Compound & Case & Theory & Remark & Number of severed backbonds in the slab cell \\
\hline
4H-SiC(0001), with one H on each top Si atom, after adsorbing 12.2 O per nm² & 0.98 nm² surface cell & r2SCAN+rVV10 & a rebuilt layer, which a real surface needn't reach; on the hexagonally stacked one of this polytype's two terraces & 48 \\
monolayer MoS$_{2}$ with 11.5 Cl per nm² adsorbed & 1.40 nm² surface cell & r2SCAN+rVV10 & a rebuilt layer, which a real surface needn't reach & 16 \\
Cl-substituted m-HfO$_{2}$($\bar{1}$11), initially bare, with 6.9 O per nm² removed and 2 Cl added for each & 1.31 nm² surface cell & r2SCAN+rVV10 & a rebuilt layer, which a real surface needn't reach & 3 \\
initially bare Si(100), with buckled dimers (p(2×2)), after adsorbing 3.4 H per nm² & 1.18 nm² cell & r2SCAN+rVV10 & - & 0.0 \\